Computed values

We ran DFT (r2SCAN) on ZnVO₃F (P2₁/m) and found that its 11 component of the elastic stiffness tensor in Voigt notation is 169 GPa, its 12 component of the elastic stiffness tensor in Voigt notation is 88.0 GPa, its 13 component of the elastic stiffness tensor in Voigt notation is 81.0 GPa, its 22 component of the elastic stiffness tensor in Voigt notation is 256 GPa, its 23 component of the elastic stiffness tensor in Voigt notation is 133 GPa and its 33 component of the elastic stiffness tensor in Voigt notation is 204 GPa.